Computed values

The reaction H2S(g) → SH* + H* (dissociative adsorption; SH goes to the Ga atom and H to the Sb atom) at two bonded surface atoms (bare Ga and bare Sb) on bare GaSb(110) surface (1.58 nm² cell) was studied in r²SCAN+rVV10, where its S-Ga distance at the transition state (a bond that the reaction forms) equals 2.38 Å, its H-Sb distance at the transition state (a bond that the reaction forms) equals 1.88 Å, its S-H distance at the transition state (a bond that the reaction breaks) equals 1.94 Å and its lower bound on the transition state's imaginary frequency equals 802 cm-1.